First-principles data

With r2SCAN ΔSCF, we obtain for a Ta atom (bonded to 1 O at 1.77 Å and 5 N at 2.12 to 2.38 Å; bonded to the added O; in the electrode's outer plane) at interstitial O (2.0 Å into the amorphous Al2O3 from the electrode's outer plane) in a stack of amorphous Al<sub>2</sub>O<sub>3</sub> film with TaN(001) top and bottom electrodes and 4.8 × 10¹⁴ cm⁻² of extra oxygen (remark: atoms' shifts narrowly missed their lab check; one small model of the interface; the stack has a lower, rebuilt form; includes a wider rearrangement of the stack; atoms move off their sites) a ΔE<sub>B</sub>(Ta 4f) relative to TaF<sub>5</sub> vapor (solid referred to the Fermi level, vapor to the vacuum level) of -10.93 eV and a Ta 4f core-level shift (CLS) referenced to the mean binding energy within the electrode in the absence of the defect of 0.81 eV.
Calculations on a Ta atom (bonded to 6 N at 1.85 to 2.66 Å; bonded to the added N; 0.3 Å outside the electrode's outer plane) at N on O's site (2.1 Å into the amorphous HfO2 from the electrode's outer plane) in a stack of amorphous HfO2 between TaN(001) electrodes with 4.8 more O per nm² with r2SCAN ΔSCF (remark: atoms' shifts narrowly missed their lab check; one small model of the interface; the stack has a lower, rebuilt form; includes a wider rearrangement of the stack) yield a ΔE<sub>B</sub>(Ta 4f) relative to TaF<sub>5</sub> vapor (solid referred to the Fermi level, vapor to the vacuum level) of -11.46 eV and a Ta 4f core-level shift (CLS) referenced to the mean binding energy within the electrode in the absence of the defect of 0.40 eV.
With r2SCAN ΔSCF, we obtain for a Ta atom (bonded to 5 O at 1.94 to 2.23 Å and 1 N at 2.01 Å; 2.1 Å into the amorphous Ta2O5 from the electrode's outer plane) in a stack of amorphous Ta2O5 between TiN(001) electrodes (remark: atoms' shifts narrowly missed their lab check; one small model of the interface; a final state screened by an electron from the metal, up to 1 eV under the poorly screened one; the oxide's binding energies are probably too high) a ΔE<sub>B</sub>(Ta 4f) relative to TaF<sub>5</sub> vapor (solid referred to the Fermi level, vapor to the vacuum level) of -10.77 eV.